Simulation summary

| Compound | Symmetry | Functional | Result |
|---|---|---|---|
| SrNiGe | P213 | r²SCAN | elastic tensor component C11 98.8 GPa; elastic tensor component C12 55.5 GPa; elastic tensor component C44 33.7 GPa |
| Fe3GaSn2 | P6/mmm | r²SCAN | calculated bandgap 0.00 eV |
| CaSn4 | Cmcm | r²SCAN | Bader partial charge averaged over Ca sites 1.37 e; Bader partial charge averaged over Sn sites -0.34 e |
| Tl2Ce2MnS6 | C2/m | r²SCAN+rVV10 shifted to the HSE06 gap | calculated absorption onset relative to the band gap 0.09 eV; direct optical absorption onset E_onset at 10 μm⁻¹ 1.67 eV; absorption coefficient at 589 nm from direct transitions 13 per μm; ideal solar cell efficiency η (thickness L = 0.5 μm, direct absorption) 29.1 % |